DFT results

bare monoclinic HfO2(001), surface Hf atom (bonded to 6 O, and to N of the adsorbate; 1.1 Å below the adsorbate-free surface's top heavy atom) beside reacted SiMe3(NHSiMe3) (split into C3H10NSi (on Hf) and C3H9Si (on O)), coverage 0.95 per nm²
functional: PBEsol ΔSCF on r2SCAN+rVV10 geometries
remark: its lab check passed, but had no case like this; the surface is metastable, as it has a lower form; its calibration, in a metal, may not carry over; other products may be lower; less sure for a transition metal in a compound
Hf 4f7/2 BE (vs. E_vac of the adsorbate-free surface, one-point calibration to experiment): 21.57 eV

m-zirconium oxide, substitutional Ga on the Zr site paired with substitutional Nb on the Zr site (Ga(Zr)–Nb(Zr)), most favourable atomic arrangement for each defect charge
functional: DD-r2SCAN
remark: the pair may not be bound; the supercell may bias an open shell's anisotropy; not checked against measurements
dΔE_f/dε for (001) in-plane biaxial strain (positive in tension), q = -2, εF = 0 at the VBM: 40 meV/%
formation energy change per unit tensile strain under [100] uniaxial stress, q = -2, EF at the valence band maximum: -78 meV/%